DFT results

Compound, Space group, Theory, Result, experiment
Bi2CuS4, Pnma, r2SCAN+rVV10, mean atomic volume 24.9 Å³ per atom, -
hexagonal cadmium monosulfide, P6_3mc, HSE, calculated electronic band gap 2.17 eV, "CdS (cubic, F-43m): band gap = 2.41 eV"
AgMnOTe, P4/nmm, r²SCAN, elastic constant C11 154 GPa; elastic constant C12 95.5 GPa; elastic constant C13 35.1 GPa; elastic constant C33 63.6 GPa; elastic constant C44 8.6 GPa; elastic constant C66 65.1 GPa, -
monoclinic LaCF, C2/m, r²SCAN, V_zz at the F nucleus 0.84 ×10²¹ V/m²; EFG asymmetry parameter η at the F site 0.26, -
NaP3O8, C2/m, r²SCAN, electron effective mass along b 0.44 mₑ; electron mass 7° off the [10−1] direction 1.2 mₑ; electron mass 4° off the [101] direction 1.3 mₑ, -
V12RhGe3, Pmmm, r²SCAN, number of electrons in occupied 3d states per V atom 4.0; band center ε_3d − E_F of occupied V states -1.63 eV; number of electrons in occupied 4d states per Rh atom 8.1; band center ε_4d − E_F of occupied Rh states -3.80 eV; number of electrons in occupied 4s states per Ge atom 1.3; band center ε_4s − E_F of occupied Ge states -9.74 eV, -
tetragonal Zr3FeRu2 intermetallic, P4/mmm, r²SCAN, logarithmic derivative of the magnetic moment with respect to volume 2.83; bulk modulus under hydrostatic loading 170 GPa, -
orthorhombic SmCsGeSe4, P2_12_12_1, r2SCAN+rVV10, mean net atomic charge of Cs from Bader analysis 0.82 e; mean net atomic charge of Sm from Bader analysis 1.90 e; mean net atomic charge of Ge from Bader analysis 1.01 e; mean net atomic charge of Se from Bader analysis -0.93 e, -
double perovskite Sc2MnNiO6, -, r2SCAN+U, mean net atomic charge of Ni from Bader analysis 1.33 e; mean net atomic charge of Mn from Bader analysis 1.99 e; mean net atomic charge of Sc from Bader analysis 2.11 e; mean net atomic charge of O from Bader analysis -1.26 e, -
rhombohedral potassium lead plutonium sulfide K3PbPu3S8, R-3m, r2SCAN+rVV10, net spin moment 0.30 Bohr magnetons per atom, -
EuV2O6, C2/m, r²SCAN, elastic constant C11 43.6 GPa; elastic constant C12 5.8 GPa; elastic constant C13 25.8 GPa; elastic constant C22 169 GPa; elastic constant C23 35.5 GPa; elastic constant C33 63.3 GPa, -
Tl3V2F7, I4/mmm, HSE, calculated E_g (direct) 1.98 eV; calculated band gap including spin-orbit coupling 1.78 eV, -